Calculated properties

CsAuICl₂ (#139) | r²SCAN+rVV10 | formation energy: -1.11 eV/atom
Y₂Ni₂Pb (#65) | DFT (r2SCAN) | formation energy: -0.52 eV/atom
LaLuSc2O6 (Pmn21) | DFT (r2SCAN) | formation energy: -3.81 eV/atom
caesium manganese bromide (#194) | r²SCAN+rVV10 | formation energy: -1.62 eV/atom